Simulation summary

* Rb<sub>2</sub>MgPo<sub>2</sub> (Ibam): r2SCAN shifted to the HSE06 gap+SOC refractive index at 589 nm (along a) 2.49, refractive index at 589 nm (along b) 2.52, refractive index at 589 nm (along c) 2.58
* C<sub>32</sub>H<sub>28</sub>Br<sub>2</sub>CuN<sub>4</sub> (P-1): r2SCAN+rVV10 shifted to the HSE06 gap refractive index at 589 nm (at 22° from b) 1.76, refractive index at 589 nm (at 41° from c) 1.92, refractive index at 589 nm (at 50° from c) 1.97
* TaMo<sub>2</sub>O<sub>6</sub> (P4<sub>2</sub>nm): r2SCAN+U shifted to the HSE06 gap refractive index at 589 nm (across c) 1.80, refractive index at 589 nm (along c) 2.55
* BaYGa<sub>3</sub>O<sub>7</sub> (Cmm2): r2SCAN shifted to the HSE06 gap refractive index at 589 nm (along a) 1.83, refractive index at 589 nm (along b) 1.81, refractive index at 589 nm (along c) 1.85
* Ti<sub>2</sub>O<sub>3</sub>F (Pnnm): r2SCAN+U shifted to the HSE06 gap refractive index at 589 nm (along a) 2.95, refractive index at 589 nm (along b) 3.70, refractive index at 589 nm (along c) 3.05
* C<sub>12</sub>H<sub>11</sub>N<sub>5</sub>O<sub>2</sub>S (Pc): r2SCAN+rVV10 shifted to the HSE06 gap refractive index at 589 nm (at 15° from c) 1.95, refractive index at 589 nm (along b) 1.96, refractive index at 589 nm (at 30° from a) 2.31
* Cs<sub>2</sub>CoS<sub>2</sub> (Ibam): r2SCAN+rVV10 shifted to the HSE06 gap refractive index at 589 nm (along a) 1.97, refractive index at 589 nm (along b) 1.97, refractive index at 589 nm (along c) 2.15
* CsTl<sub>2</sub>SrCl<sub>5</sub> (Immm): r2SCAN+rVV10 shifted to the HSE06 gap refractive index at 589 nm (along a) 1.78, refractive index at 589 nm (along b) 1.79, refractive index at 589 nm (along c) 1.85
* Li<sub>3</sub>SbS<sub>4</sub> (Pmn2<sub>1</sub>): r2SCAN shifted to the HSE06 gap refractive index at 589 nm (along a) 2.17, refractive index at 589 nm (along b) 2.19, refractive index at 589 nm (along c) 2.20
* Tl<sub>3</sub>Fe<sub>2</sub>S<sub>4</sub> (Pnma): r2SCAN shifted to the HSE06 gap refractive index at 589 nm (along a) 3.04, refractive index at 589 nm (along b) 3.47, refractive index at 589 nm (along c) 3.10
* CaMg<sub>6</sub>NiO<sub>8</sub> (P4/mmm): r2SCAN+U shifted to the HSE06 gap refractive index at 589 nm (across c) 1.80, refractive index at 589 nm (along c) 1.77
* AgVI<sub>3</sub> (R-3): r2SCAN+U+rVV10 shifted to the HSE06 gap refractive index at 589 nm (across c) 2.34, refractive index at 589 nm (along c) 2.19
* C29H28O4 (I-4): r2SCAN+rVV10 shifted to the HSE06 gap refractive index at 589 nm (across c) 1.72, refractive index at 589 nm (along c) 1.74
* CaGaAlSe<sub>4</sub> (P4/nbm): r2SCAN+rVV10 shifted to the HSE06 gap refractive index at 589 nm (across c) 2.49, refractive index at 589 nm (along c) 2.67
* Ba2Sb3 (P21/c): r2SCAN+rVV10 shifted to the HSE06 gap refractive index at 589 nm (along b) 3.38, refractive index at 589 nm (at 15° from a) 3.51, refractive index at 589 nm (at 16° from c) 3.93
* KBaTaO4 (I4mm): r2SCAN shifted to the HSE06 gap refractive index at 589 nm (across c) 1.98, refractive index at 589 nm (along c) 2.05
* Nd<sub>2</sub>WO<sub>6</sub> (P2<sub>1</sub>2<sub>1</sub>2<sub>1</sub>): r2SCAN shifted to the HSE06 gap refractive index at 589 nm (along a) 2.15, refractive index at 589 nm (along b) 2.11, refractive index at 589 nm (along c) 2.12
* C<sub>20</sub>H<sub>38</sub>N<sub>2</sub>O<sub>8</sub> (P-1): r2SCAN+rVV10 shifted to the HSE06 gap refractive index at 589 nm (at 42° from c) 1.57, refractive index at 589 nm (at 21° from a) 1.61, refractive index at 589 nm (at 19° from b) 1.65
* K<sub>2</sub>CuUCl<sub>8</sub> (P2/m): r2SCAN+U shifted to the HSE06 gap refractive index at 589 nm (along b) 0.79, refractive index at 589 nm (at 38° from c) 1.70, refractive index at 589 nm (at 46° from a) 1.75
* RbTlNpF<sub>6</sub> (P-31c): r2SCAN shifted to the HSE06 gap refractive index at 589 nm (across c) 1.55, refractive index at 589 nm (along c) 1.54
* VS<sub>3</sub> (P2<sub>1</sub>/m): r2SCAN+rVV10 shifted to the HSE06 gap refractive index at 589 nm (perpendicular to the ab plane) 3.27, refractive index at 589 nm (at 8° from b) 3.62, refractive index at 589 nm (at 7° from a) 3.94
* α-Si<sub>3</sub>N<sub>4</sub> (P31c): r2SCAN shifted to the HSE06 gap refractive index at 589 nm (across c) 1.99, refractive index at 589 nm (along c) 1.98 [measured: refractive index 2.05 (α, at 589 nm, in the basal plane), refractive index 2.02 (α, single crystal, at 589 nm, along c, immersion)]
* C<sub>8</sub>H<sub>10</sub>O<sub>5</sub> (P2<sub>1</sub>): r2SCAN+rVV10 shifted to the HSE06 gap refractive index at 589 nm (along b) 1.60, refractive index at 589 nm (at 38° from a) 1.69, refractive index at 589 nm (at 15° from c) 1.76
* C<sub>8</sub>H<sub>10</sub>Cl<sub>2</sub>O<sub>4</sub>Pb<sub>2</sub> (P2<sub>1</sub>/c): r2SCAN shifted to the HSE06 gap+SOC refractive index at 589 nm (at 47° from a) 1.89, refractive index at 589 nm (along b) 1.93, refractive index at 589 nm (at 41° from c) 1.98